## Ta3VS6Se2 (space group P3m1)
rVV10 results
remark: doubtful: a missing or small moment may come from starting with too little spin, or none
electron spin polarization in an energy window around E_F: -4.35 %

## Gd2Au2In (space group P4/mbm)
r²SCAN results
remark: doubtful
electron spin polarization in an energy window around E_F: -16.35 %

## FeIn4 (space group Im-3m)
optB86b-vdW results
electron spin polarization in an energy window around E_F: 48.45 %
C11: 125.3 GPa
C12: 33.41 GPa
C44: 30.70 GPa
maximum atom-resolved spin moment: 1.788 μB

## V5MnFe4 (space group P4/mmm)
rVV10 results
remark: doubtful
electron spin polarization in an energy window around E_F: 59.20 %